{"compound": "CH₃OH* → CH₃* + OH* on the Rh(111) surface with 1.9 (EtCp) nm⁻² preadsorbed", "system": "1.57 nm² cell", "method": "harmonic transition-state theory on r2SCAN+rVV10//rev-vdW-DF2", "remark": "the same calculation in rev-vdW-DF2 missed its lab check on clean surfaces' barriers; the slab's lower magnetic state isn't used", "log10 of the forward rate constant in s⁻¹ (200 °C)": -9.6, "log10 of the forward rate constant in s⁻¹ (300 °C)": -5.8, "log10 of the forward rate constant in s⁻¹ (400 °C)": -3.1, "log10 of the backward rate constant in s⁻¹ (300 °C, per site at unit coverages)": -8.4, "log10 of the reaction probability per collision from the gas (300 °C, if the layer doesn't block it)": -15.6}